Simulation summary

the aqueous reaction H2O + Si(OH)(NHSiH3)3 → SiH3(NH2) + Si(OH)2(NHSiH3)2, undissociated molecules at 1 mol/L in pure water, no explicit solvent; ωB97M-V/SMD//B3LYP-D4 (remark: checked against only a few measurements); Gibbs free energy of reaction at 25 °C -36.5 kJ mol⁻¹; electronic energy of reaction -18.3 kJ mol⁻¹
single Pd atom on freestanding pristine monolayer 1T-ZrS2; RPBE on r2SCAN+rVV10 geometries (remark: the same calculation in r2SCAN+rVV10 missed its lab check; may not be converged); transition-state energy relative to the isolated atom, for passage through the sheet -0.26 eV
HCOO/Mo(321) adsorption system; rev-vdW-DF2; net adsorbate charge (Bader partitioning of the electron density) -0.69 e; change in work function due to adsorption of one adsorbate per 1.11 nm² -0.25 eV; upper end of the adsorbate's harmonic vibrational spectrum 2982 cm^-1
zinc-blende Ge0.5Si0.5 [F-43m], substitutional boron on the silicon site, chemical potentials referenced to the elemental phases; r2SCAN with HSE06 band edges (remark: not checked against measurements); ΔHf (EF = E_VBM + Eg/2) 0.74 eV; lowest-formation-energy charge state at midgap -1 e
ThCr2Si2-type Ir2YSi2, single-crystalline, (100) top surface, I ∥ [010], specularity parameter p = 0 at all surfaces; r2SCAN + a Boltzmann size-effect model (remark: not checked against measurements; its bulk resistivity comes from a calculation that missed its lab check); ρ(295 K) of a square wire, w = h = 5 nm 74.6 μΩ·cm; ρ(295 K) of a square wire, w = h = 10 nm 49.9 μΩ·cm; ρ(295 K) of a square wire, w = h = 20 nm 37.1 μΩ·cm
transition structure for the gas-phase conversion of HCl and SiH(NH2)3 into H2 and SiCl(NH2)3, singlet path; second reactant: a molecular model of a hydride on nitride; surface modeled: silicon nitride; ωB97X-D3(BJ); bond-forming Si···Cl distance 2.71 angstrom; forming-bond Si-Cl Mayer BO 0.41
amorphous 1:3:6 indium-gallium-zinc oxide, Ga atom (bonded to 4 O; 3.60 Å from the defect) at interstitial H (charge +1; as a hydroxyl; nearest metals Ga at 2.3 Å, Zn at 2.5 Å, In at 2.6 Å, In at 2.9 Å and Ga at 2.9 Å); HSE06 on r2SCAN geometries (remark: such values missed their lab check; a learned potential made the glass); C_Q(⁷¹Ga) 23.0 MHz
EtOH adsorbed on Si(100)-(2×1), with one NH2 and one H on each dimer, and every NH2 on the same side of the row, coverage 0.85 per nm², intact; r2SCAN+rVV10; d_min(H···N) for O-H···N hydrogen bonds donated by the adsorbate 1.82 angstrom; largest Δd(O-H) on adsorption 0.027 angstrom
gas-phase dissociative ionization e⁻ + B(OEt)2 → B(OEt)⁺ + OEt + 2 e⁻; B2GP-PLYP-D3(BJ)//ωB97X-D3(BJ) (remark: not checked against measurements; a structure keeps a stray imaginary mode); thermochemical reaction threshold ΔE(0 K) 12.25 eV
α-gallium nitride, nickel diffusing interstitially, path: the lowest for long-range travel within one plane, charge +2; DFT-PBEsol (remark: not checked against measurements); E_mig 1.14 eV
clean (0001) surface of cobalt, W atom (in C5O5W; bonded to 5 C, and to 3 Co of the surface) of reacted W(CO)6 (split into C5O5W (on Co) and CO (on Co)), surface coverage 1.19 nm⁻²; PBEsol ΔSCF on r2SCAN+rVV10 geometries (remark: its lab check passed, but had no case like this; its calibration, in a metal, may not carry over; other products may be lower; less sure for a transition metal in a compound); BE(W 4f7/2) relative to the Fermi edge with single-line experimental calibration 30.95 eV
lanthanum oxide [P-3m1], A-type structure, in shear on (0001) along [-12-10], other stresses relaxed; RPBE (remark: not checked against measurements; another distortion may set in much earlier; the functionals may not fail in the same way; the indices depend on the axes' setting, which may be turned 180° about c from the usual one); engineering shear strain at peak shear stress 38.5 %
a-InGaZnO4 (cooling rate 3 K/ps), Ga atom (bonded to 5 O; 3.11 Å from the defect) at interstitial H (charge -1; as H on metal; nearest metals Zn at 1.7 Å, In at 2.0 Å, Ga at 2.4 Å, Zn at 3.0 Å and Ga at 3.1 Å); DFT (r2SCAN) (remark: not checked against measurements; a learned potential made the glass; usually not the lowest form at this charge; without the cell's charged background, about 0.2 eV higher per unit of positive charge; with the core hole its sign may differ); initial-state Ga 1s core-level binding energy shift relative to the Ga average in the defect-free film -0.17 eV; initial-state Ga 1s core-level binding energy shift relative to the same atom in the defect-free structure -0.15 eV
Si–Ge bond cleavage in SiH(GeH3)(OH)-GeH3 (a cluster model of SiGe) by HF2⁻ in aqueous solution, microsolvated by 3 extra waters, 1 mol/L etchant, associative route; ωB97M-V/SMD//B3LYP-D4 (remark: this method missed its lab check; a lower path may exist; ωB97M-V's barriers for Ge and SiGe are far above those from measured etch rates); contribution of the gas-phase electronic energy to Δ‡G at T = 25 °C -87.6 kJ mol⁻¹; implicit-solvent correction to the activation free energy at 25 °C 75.7 kJ mol⁻¹; ZPE contribution to ΔG‡ at 25 °C 3.8 kJ mol⁻¹; thermal enthalpy component of the free energy barrier at 25 °C -1.4 kJ mol⁻¹; entropic barrier −TΔS‡ at 25 °C 56.5 kJ mol⁻¹
a-In-Zn-O (cation ratio In:Zn = 1:1), In atom (bonded to 5 O; 2.61 Å from the defect) at interstitial H (charge -1; as H on metal; nearest metals Zn at 1.6 Å, Zn at 1.8 Å, In at 2.6 Å, In at 2.8 Å and Zn at 3.2 Å); DFT (r2SCAN) (remark: such values missed their lab check, which had only other elements; a learned potential made the glass; usually not the lowest form at this charge; includes a lasting rearrangement of the glass); C_Q(¹¹⁵In) -188 MHz; quadrupolar asymmetry parameter ηQ 0.84
an O vacancy near the interface of amorphous SiO2 on amorphous InGaZnO4 (model 2), 4.4 Å into the amorphous SiO2 from interface 2, at a site bonded to 2 Si, Fermi level at the VBM of amorphous InGaZnO4, against O2 molecules; DFT (r2SCAN) (remark: one site in one model; not checked against measurements); defect formation energy in charge state +2 3.64 eV; defect formation energy in charge state +1 5.46 eV; defect formation energy in charge state 0 5.32 eV